Calculated properties

| formula | space group | functional | result |
|---|---|---|---|
| C15 Laves phase CeMg2 | Fd-3m | r²SCAN | closest Mg–Mg contact distance 3.08 Å; nearest-neighbour bond length d(Ce–Mg) 3.62 Å |
| orthorhombic LiCr$_2$N$_3$ | Cmcm | r²SCAN | nearest-neighbour bond length d(Cr–N) 1.78 Å; nearest-neighbour bond length d(Li–N) 2.05 Å |
| rhombohedral KNaSn$_2$I$_6$ | R3 | r2SCAN+rVV10 | nearest-neighbour bond length d(Sn–I) 3.08 Å; nearest-neighbour bond length d(Na–I) 3.20 Å; nearest-neighbour bond length d(K–I) 3.40 Å |
| monoclinic Ca$_2$PdSn$_3$ | Cm | r²SCAN | nearest-neighbour bond length d(Pd–Sn) 2.66 Å; nearest-neighbour bond length d(Ca–Pd) 3.13 Å; nearest-neighbour bond length d(Ca–Sn) 3.30 Å |